1. IrNb8 (Fmmm), 193Ir Mössbauer spectrum: r²SCAN Mössbauer quadrupole splitting of iridium -1.00 mm/s, Vzz(Ir) -5.99 ×10²¹ V/m², Ir quadrupolar asymmetry parameter ηQ 0.69
2. Ti4AuZn3 (Pmma), 197Au Mössbauer spectrum: r²SCAN Mössbauer quadrupole splitting of gold -1.78 mm/s, Vzz(Au) -16.3 ×10²¹ V/m², Au quadrupolar asymmetry parameter ηQ 0.40